ZrTiVMn3 (P4mm) | PBEsol+DMFT at 600 K with a fixed double counting, paramagnetic | E_g (DMFT, paramagnetic) 0.0 eV | DMFT mass enhancement 1/Z 2.48 | coefficient of the T-linear electronic heat capacity per formula unit in DMFT 47.0 mJ/(mol K²) | largest DMFT instantaneous local moment m_inst along the spin quantisation axis 2.80 μB | maximum persistent local magnetic moment along one axis in the paramagnetic state (DMFT) 2.10 μB
YRhZn (Pnma) | PBEsol+DMFT at 600 K with a fixed double counting, paramagnetic | E_g (DMFT, paramagnetic) 0.0 eV | DMFT mass enhancement 1/Z 1.03 | coefficient of the T-linear electronic heat capacity per formula unit in DMFT 3.9 mJ/(mol K²) | largest DMFT instantaneous local moment m_inst along the spin quantisation axis 1.09 μB | maximum persistent local magnetic moment along one axis in the paramagnetic state (DMFT) 0.05 μB
NbMoMnB2 (P4/mbm), double counting: fixed, kelvin: 600 | PBEsol+DMFT at 600 K with a fixed double counting, paramagnetic | E_g (DMFT, paramagnetic) 0.0 eV | DMFT persistent local moment 1.80 μB | DMFT instantaneous local magnetic moment 2.53 μB
MgV4O5 (I4/m), double counting: following, kelvin: 600 | r2SCAN+DMFT at 600 K, paramagnetic | E_g (DMFT, paramagnetic) 3.0 eV | maximum persistent local magnetic moment along one axis in the paramagnetic state (DMFT) 2.88 μB | largest DMFT instantaneous local moment m_inst along the spin quantisation axis 2.95 μB